Compound & Symmetry & Case & Theory & Remark & Result & experiment \\
\hline
orthorhombic SnSi2C3 & No. 44 & - & PET-OMAD-S (machine-learned potential) & - & average lattice thermal conductivity at 300 K 127.3 W/(m·K); Tr(κL)/3 at 300 K with zero isotopic mass variance 150.4 W/(m·K) & - \\
tetragonal SrCu2O2 & No. 141 & under uniaxial strain of +2% in the [001] direction & PET-OMat-S (machine-learned potential) & - & average lattice thermal conductivity at 300 K 2.239 W/(m·K); basal-plane (⊥ c) lattice thermal conductivity at T = 300 K 2.216 W/(m·K); κph ∥ c at 300 K 2.286 W/(m·K); Tr(κL)/3 at 300 K with zero isotopic mass variance 2.246 W/(m·K) & - \\
r-BN & R3m & at 3 GPa & r²SCAN+rVV10 & doubtful: two programs disagree under rev-vdW-DF2 & average lattice thermal conductivity at 300 K 319.8 W/(m·K); basal-plane (⊥ c) lattice thermal conductivity at T = 300 K 468.6 W/(m·K); Tr(κL)/3 at 300 K with zero isotopic mass variance 381.2 W/(m·K) & BN (h-BN, P63/mmc) at ambient pressure: thermal conductivity = 602 W/(m K) (in the basal plane, 298 K, trilayer, uncertainty 247); BN (phase not stated) at ambient pressure: thermal conductivity = 60 W/(m K) (ceramic, 298 to 373 K) \\
monoclinic ordered Hf0.75Zr0.25Se2 & No. 12 & - & PET-OMAD-S+D3(BJ) (machine-learned potential) & - & average lattice thermal conductivity at 300 K 2.289 W/(m·K); Tr(κL)/3 at 300 K with zero isotopic mass variance 2.309 W/(m·K) & - \\